Simulation summary

AlB2-type ScZn2 / r²SCAN+D3(BJ)-ATM / E_f: -0.42 eV per atom
B5PAsSb3 (Imm2), pressure: 1 GPa / r²SCAN / mean atomic volume: 15.7 A^3/atom
TaRh7 (Fm-3m) / r²SCAN / density of states within about 0.2 eV of the Fermi energy: 0.950 states/eV per atom
MnP-type VS, ε_biax = +1% in the (001) plane, all other strains zero / PBEsol / mean nearest-neighbor separation: 2.313 angstrom / shortest S nearest-neighbour distance: 2.313 angstrom / longest S–neighbour distance in the first coordination sphere: 2.483 angstrom
In4GeS3 (I4/mmm), uniaxial strain ε = +2% along [100] / PBEsol / mean atomic volume: 21.9 A^3/atom
Nb2SiSb3 (P-4m2) / r²SCAN / ρλ along the c-axis: 45.45 10⁻¹⁶ Ω m²
Pt2PdZn4 (I4/mmm) / r²SCAN+SOC / density of states within about 0.2 eV of the Fermi energy: 0.238 states/eV per atom
Hf2InGa (P4/mmm) / PET-OMat-S (machine-learned potential) / shear modulus (VRH average): 50.09 GPa / Hill-averaged Young's modulus: 129.1 GPa / C11: 173.4 GPa / C12: 71.01 GPa / C13: 65.27 GPa / C33: 168.3 GPa